[r2SCAN+D3(BJ)] S1 Se4 Te1 Ti3 [Cm, no. 8]: mean distance from S to its 3 nearest neighbours = 2.407 Å, mean distance from Se to its 3 nearest neighbours = 2.549 Å
[mBEEF] Cr1 Mo2 N4 Ru1 [P3̄m1, no. 164], O replacing N (next to 3 Mo and 3 Ru), 1 in every 16 substituted: density of states within about 0.4 eV of the Fermi level = 0.551 states/eV per atom, spin polarisation near the Fermi level = -15.26 %, net spin moment of the cell = 10.32 μB, largest spin moment on one atom = 2.586 μB
[r2SCAN+rVV10] Fe1 Ni2 Pt2 [R3m, no. 160], (112̄0) surface plane, 8.0 Å thick: density of states within about 0.2 eV of the Fermi level = 0.762 states/eV per atom, spin polarisation near the Fermi level = -60.73 %, largest spin moment on one atom = 3.284 μB
[GGA-PBEsol] N2 Ti1 Zr1 [P3̄m1, no. 164], neutral N vacancy (next to 3 Ti and 3 Zr), relative to the pure elements, supercell of 32 atoms: defect formation energy = 3.12 eV
[r²SCAN] NbPt3, (100) film, about 9 Å thick, with Au for the outermost Pt: density of states within about 0.2 eV of the Fermi level = 0.546 states/eV per atom
[PET-OMat-S (machine-learned potential)] Ge1 Mn4 Si3 [R3, no. 146]: volume = 12.0 Å³ per atom
[GGA-PBEsol] Al1 Pd11 Sn4 [Amm2, no. 38], dopants close together (remark: doubtful): interaction energy of the pair (negative for attraction) = 0.741 eV
[DFT-LDA] NaCdAs [F-43m] (remark: doubtful: it includes the strain energy of another functional's geometry): energy of formation = -0.34 eV per atom
[HSE] RhSn2 [Fm-3m], (311) surface, 11.4 Å film (remark: doubtful: it includes the strain energy of another functional's geometry): surface energy = 1.14 J/m²
[MACE-MPA-0 (machine-learned potential)] silver aluminum disulfide (AgAlS₂) [P3m1, no. 156], Bi replacing Al, 1 in every 9 substituted: substitution energy = 2.22 eV
[GGA-PBEsol] MgCdZnHgS4 [I-4]: density = 4.826 g/cm³, mean distance to the nearest neighbour = 2.393 Å, lattice constant a = 5.687 Å, lattice constant c = 11.30 Å, mean distance from Hg to its 4 nearest neighbours = 2.553 Å, mean distance from Zn to its 4 nearest neighbours = 2.327 Å
[TM] Au2 Ba1 Mg1 Zn1 [I4̄m2, no. 119], (100) surface plane, 8.7 Å thick (remark: doubtful: it includes the strain energy of another functional's geometry): surface energy = 0.91 J/m²
[HSE] Ca1 Cu1 La1 Pd1 [F4̄3m, no. 216]: density of states within about 0.4 eV of the Fermi level = 0.540 states/eV per atom
[r²SCAN] As1 In3 P2 [P6₃mc, no. 186], (101̄0) surface plane, 3.6 Å thick: ionization potential = 5.35 eV
[r²SCAN] Al1 Co1 Cu1 [P6̄2m, no. 189]: net moment = 0.32 μB per atom
[r²SCAN] Cr1 Ir5, film with its surfaces parallel to the (101̄0) planes, ~12 Å thick ({11-20} of the parent hexagonal lattice), outermost Ir replaced by Ni: spin polarisation near the Fermi level = 12.62 %, largest spin moment on one atom = 2.752 μB
[r²SCAN] Mg1 O2 Sn1 [Pmm2, no. 25], nanosheet, 1 ML (remark: doubtful: it includes the strain energy of another functional's geometry): energy of formation = -1.96 eV per atom
[PET-OMat-S (machine-learned potential)] Ti2Ru3RhAl2 [Pmm2], Ni substituting for Ru (next to 2 Al, 2 Rh, 4 Ru and 6 Ti), 1 in 12: substitution energy = 0.45 eV
[GGA-PBEsol] Mg3 Rh2 Zn4 [C2/m, no. 12], (001) surface plane, 7.7 Å thick: work function = 3.21 eV
[GGA-PBEsol] Au8 Hf1 Ti1 Zn6 [Cmmm, no. 65]: density of states within about 0.4 eV of the Fermi level = 0.445 states/eV per atom, energy of mixing from TiAu4Zn3 and HfAu4Zn3 in the Cmmm structure = -1.545 meV/atom
[vdW-DF-cx] Co3 Ir3 Mo1 Ta1 [Amm2, no. 38] (remark: doubtful: the result may owe much to the strain of another method's geometry): density of states within about 0.4 eV of the Fermi level = 0.777 states/eV per atom
[r2SCAN+D4] Ag2 Ca1 In1 [P6₃/mmc, no. 194], (101̄0) surface plane, 8.2 Å thick: density of states within about 0.2 eV of the Fermi level = 0.565 states/eV per atom
[r²SCAN] trirutile zinc tantalate, Sc replacing Ta, 1 in every 8 substituted: net spin moment of the cell = 1.922 μB, largest spin moment on one atom = 0.187 μB
[GGA-PBEsol] strontium dioxide (SrO₂) [Cmcm, no. 63], K replacing Sr, 1 in every 12 substituted (remark: doubtful: the moment doesn't fit the electron count, so bands are partly filled on this k-mesh): net spin moment of the cell = 0.776 μB, largest spin moment on one atom = 0.097 μB